Calculations on tetragonal Ba2HfTaO6 (P4/mmm) (+2% biaxial strain in the (110) plane) with BEEF-vdW yield a density of states N(E) averaged over approximately EF ± 0.2 eV of 0.268 states/eV per atom, a strain energy of 11.10 meV/atom and an avg. in-plane stress (+ = tension) of 6.140 GPa.

Calculations on hexagonal Zr4ZnCdC2 (P-6m2) with r2SCAN meta-GGA yield a density of states N(E) averaged over approximately EF ± 0.2 eV of 0.635 states/eV per atom.

With DFT-LDA, we obtain for trigonal Ti2VS2Se4 (P3m1) a density of states N(E) averaged over approximately EF ± 0.2 eV of 0.482 states/eV per atom, a spin polarisation in the vicinity of the Fermi level of -24.43 % and a largest local spin magnetic moment μ_spin of 0.374 μ_B.

With HLE17, we obtain for tetragonal Pt3PdFe4 (P4mm) a density of states N(E) averaged over approximately EF ± 0.2 eV of 0.778 states/eV per atom, a spin polarisation in the vicinity of the Fermi level of -66.72 % and a largest local spin magnetic moment μ_spin of 3.153 μ_B.

With TM, we obtain for hexagonal CoNiPt2 (P-6m2) a density of states N(E) averaged over approximately EF ± 0.2 eV of 1.157 states/eV per atom, a spin polarisation in the vicinity of the Fermi level of -67.92 % and a largest local spin magnetic moment μ_spin of 2.005 μ_B.

Calculations on tetragonal ZrRu5Si4 (P4/mmm) (+2.25% shear strain between [001] and [100]) with r2SCAN meta-GGA yield a density of states N(E) averaged over approximately EF ± 0.2 eV of 0.362 states/eV per atom, a strain energy of 0.467 meV/atom and a τ of 0.717 GPa.

With r2SCAN meta-GGA, we obtain for TiCo4Ir3 (I4/mmm) (at 9 GPa) (remark: doubtful) a density of states N(E) averaged over approximately EF ± 0.2 eV of 0.737 states/eV per atom, a spin polarisation in the vicinity of the Fermi level of -44.29 % and a largest local spin magnetic moment μ_spin of 1.956 μ_B.

Calculations on rhombohedral Zr3Ti3Ir2 (R32) with DFT-LDA yield a density of states N(E) averaged over approximately EF ± 0.2 eV of 1.249 states/eV per atom.

With HSE06 hybrid DFT, we obtain for HfZr3Sb2As2 (P3m1) (remark: doubtful) a density of states N(E) averaged over approximately EF ± 0.2 eV of 0.231 states/eV per atom.

With DFT-LDA, we obtain for orthorhombic Hf4Zr2FeAs2 (Amm2) (-2% uniaxial strain along [010]) a density of states N(E) averaged over approximately EF ± 0.2 eV of 0.936 states/eV per atom.

With DFT-LDA, we obtain for cubic K2ZrTaO6 (Fm-3m) (+2.25% biaxial strain in the (001) plane, other dimensions held) a density of states N(E) averaged over approximately EF ± 0.2 eV of 0.526 states/eV per atom, a strain energy of 18.21 meV/atom and an avg. in-plane stress (+ = tension) of 9.162 GPa.

With r2SCAN meta-GGA, we obtain for rhombohedral CuGeF6 (R-3) (on the lattice of CuSiF6) a density of states N(E) averaged over approximately EF ± 0.2 eV of 0.618 states/eV per atom, a spin polarisation in the vicinity of the Fermi level of -100 % and a largest local spin magnetic moment μ_spin of 0.810 μ_B.